Simulation summary

According to r²SCAN, HP-Bi2O3 has a crystal density of 9.64 g/cm^3, a formation energy with respect to competing phases of 35 meV per atom and an E_coh per atom of 3.87 eV/atom. When Bi2O3 (bismite, P21/c) is measured, the density is 9 g/cm³. When Bi2O3 (monoclinic, P21/c) is measured, the cohesive energy is 3.573 eV per atom (0 K). At the r²SCAN level, SrZn4O5 (space group P3m1) shows a crystal density of 5.32 g/cm^3, a formation energy with respect to competing phases of 158 meV per atom and an E_coh per atom of 3.92 eV/atom. According to r²SCAN, Sc6N5 (space group C2/m) has a crystal density of 4.09 g/cm^3, a formation energy with respect to competing phases of -18 meV per atom, an E_coh per atom of 6.37 eV/atom and a DOS(EF) of 0.20 per eV per atom. According to r2SCAN+rVV10, AgCuGa2Te2S2 (space group C2) has a crystal density of 5.49 g/cm^3, a formation energy with respect to competing phases of 77 meV per atom and an E_coh per atom of 3.50 eV/atom. At the r²SCAN level, Hg2GeSiP4 (space group I-4) shows a crystal density of 5.97 g/cm^3, a formation energy with respect to competing phases of 4 meV per atom and an E_coh per atom of 2.94 eV/atom. According to r²SCAN, Mg3Zr2O7 (space group Cmcm) has a crystal density of 4.26 g/cm^3, a formation energy with respect to competing phases of 180 meV per atom and an E_coh per atom of 6.21 eV/atom. At the r²SCAN level, YAuSb (space group P63/mmc) shows a crystal density of 9.17 g/cm^3, a formation energy with respect to competing phases of 12 meV per atom, an E_coh per atom of 4.35 eV/atom and a DOS(EF) of 0.04 per eV per atom. According to r²SCAN, Zr3Ta2C5 (space group C2/m) has a crystal density of 9.48 g/cm^3, a formation energy with respect to competing phases of 5 meV per atom, an E_coh per atom of 8.02 eV/atom and a DOS(EF) of 0.24 per eV per atom. At the r²SCAN level, SrLa2Ga6 (space group P6/mmm) shows a crystal density of 5.91 g/cm^3, a formation energy with respect to competing phases of -4 meV per atom, an E_coh per atom of 3.72 eV/atom and a DOS(EF) of 0.34 per eV per atom. According to r²SCAN, Sr2ZnSi3 (space group Fmmm) has a crystal density of 3.89 g/cm^3, a formation energy with respect to competing phases of -12 meV per atom, an E_coh per atom of 3.68 eV/atom and a DOS(EF) of 0.39 per eV per atom. According to r²SCAN, Ca2Sn3O8 (space group C2/m) has a crystal density of 5.20 g/cm^3, a formation energy with respect to competing phases of 17 meV per atom and an E_coh per atom of 5.16 eV/atom. At the r2SCAN+rVV10 level, rhombohedral GeSe shows a crystal density of 5.49 g/cm^3 and an E_coh per atom of 3.57 eV/atom. When GeSe (Pnma) is measured, the cohesive energy is 642 kJ/mol (heats of formation). When GeSe (orthorhombic, Pnma) is measured, the density is 5.6 g/cm³ (298 K).